First-principles data

r2SCAN meta-GGA run on NbV2Si (Ama2), -0.5% biaxial strain in the (100) plane finished: longest V–neighbour distance in the first coordination sphere = 3.006 angstrom, strain perpendicular to the (100) plane = 0.296 %
HSE06 hybrid DFT run on Mg2V2O7 (P-1), uniaxial strain ε = +1% along [010] finished: longest V–neighbour distance in the first coordination sphere = 1.800 angstrom, mean ε_trans = -0.291 %
r2SCAN meta-GGA run on V11Co (Immm), uniaxial strain ε = +1.2% along [001] finished: longest V–neighbour distance in the first coordination sphere = 2.584 angstrom, mean ε_trans = -0.514 %
r2SCAN meta-GGA run on ZrVW (Imma), uniaxial strain ε = -1.2% along [001] finished: longest V–neighbour distance in the first coordination sphere = 2.677 angstrom, mean ε_trans = 0.480 %
r2SCAN meta-GGA run on Magnéli phase V8O15, uniaxial strain ε = +2.25% along [010] finished: longest V–neighbour distance in the first coordination sphere = 2.147 angstrom, mean ε_trans = -0.527 %
GGA-PBEsol run on VPd3 (Fmmm), -1% (001) biaxial strain finished: longest V–neighbour distance in the first coordination sphere = 2.717 angstrom, strain perpendicular to the (001) plane = 1.217 %
HSE06 hybrid DFT run on Ba2VO3H (Immm), at 3 GPa finished: longest V–neighbour distance in the first coordination sphere = 1.991 angstrom, ΔV/V = -2.803 %
r2SCAN meta-GGA run on V2NiRu7Si6 (Fmm2), -1.5% (001) biaxial strain finished: longest V–neighbour distance in the first coordination sphere = 3.052 angstrom, strain perpendicular to the (001) plane = 1.470 %